## CsTaOBrCl3 (P1, triclinic)
DD-r2SCANH results
calculated bandgap energy: 5.23 eV

## Pt2CuLi (Fm-3m, cubic), in the Pt2CuZn lattice
HSE06 results
calculated bandgap energy: 0.00 eV

## BaGaSi (P-6m2, hexagonal)
HSE06 results
calculated bandgap energy: 0.00 eV

## Nb2Sn (Fmmm, orthorhombic)
PBEsol+DMFT results
calculated bandgap energy: 0.00 eV

## Ca2Mg2SiGe (Pmc21, orthorhombic), in the Sr2Mg2SiGe lattice
PBEsol+SOC results
calculated bandgap energy: 0.00 eV

## Hf2Nb2CN3 (P4mm, tetragonal)
r²SCAN results
calculated bandgap energy: 0.00 eV

## GaAl5As6 (C222, orthorhombic), in the GaAl5P6 lattice
HSE06 results
calculated bandgap energy: 1.92 eV

## HgCd5S3Se3 (P3m1)
PBE0 results
calculated bandgap energy: 1.89 eV

## Ta2InC (R3m, rhombohedral)
r2SCAN+rVV10 results
calculated bandgap energy: 0.00 eV

## BaIn2TeSe3 (C2, monoclinic), -2% (100) biaxial strain
HISS+SOC results
calculated bandgap energy: 2.54 eV

## Hf3Pt2SSe9 (P3m1, trigonal), +1% [1-100] uniaxial strain
RS-DDH+SOC results
calculated bandgap energy: 0.55 eV

## BaO3 (Aea2, orthorhombic), under 7.5 GPa pressure
PBE0+SOC results
calculated bandgap energy: 5.79 eV